Calculated properties

Within transition-state theory on r2SCAN+rVV10, a single Ge adatom on Ru(0001), with a full layer of H in fcc hollows (remark: this method missed its lab check on barriers; the prefactor is assumed, and may be tenfold off) is found to have a k$_{hop}$ per path along the easiest direction (T = 25 °C) of 0.0063 s⁻¹, a k$_{hop}$ per path along the easiest direction (T = 100 °C) of 8.1 s⁻¹, a k$_{hop}$ per path along the easiest direction (T = 250 °C) of 31000 s⁻¹ and a k$_{hop}$ per path along the easiest direction (T = 400 °C) of 3.2e+06 s⁻¹.
a single Ga adatom on Si(111), with one F on each top Si atom was studied in transition-state theory on PBEsol with r2SCAN+rVV10's prefactor (remark: the same calculation in r2SCAN+rVV10 missed its lab check on barriers; an idealized termination; only a scale, as the barrier is under 3 kT), where its k$_{hop}$ per path along the easiest direction (T = 250 °C) equals 8.3e+10 s⁻¹ and its k$_{hop}$ per path along the easiest direction (T = 400 °C) equals 1.5e+11 s⁻¹.
one tungsten adatom on a 1×1 commensurate molybdenum overlayer two atomic layers thick on Ta(110) was studied in transition-state theory on PBEsol with r2SCAN+rVV10's prefactor (remark: not checked against measurements; the added element's arrangement is assumed), where its k$_{hop}$ per path along the easiest direction (T = 25 °C) equals 0.014 s⁻¹, its k$_{hop}$ per path along the easiest direction (T = 100 °C) equals 10 s⁻¹, its k$_{hop}$ per path along the easiest direction (T = 250 °C) equals 18000 s⁻¹ and its k$_{hop}$ per path along the easiest direction (T = 400 °C) equals 1.2e+06 s⁻¹.
Within transition-state theory on rev-vdW-DF2 with r2SCAN+rVV10's prefactor, a single Co adatom on monolayer h-BN under 1.5% of biaxial tension (remark: the same calculation in r2SCAN+rVV10 missed its lab check on barriers; a closer site of lower spin may have been missed) is found to have a k$_{hop}$ per path along the easiest direction (T = 25 °C) of 2.6e+10 s⁻¹ and a k$_{hop}$ per path along the easiest direction (T = 100 °C) of 7e+10 s⁻¹.